First-principles data

According to HSE06, NaAgAl2(CO3)2(OH)4 (C2/m) has a theoretical smallest direct gap of 5.27 eV and a theoretical electronic band gap E_g with SOC included of 5.06 eV.